Computed values

Calculations on Cs3K2UO6 [#12] with HSE yield a computed smallest direct gap of 0.88 eV.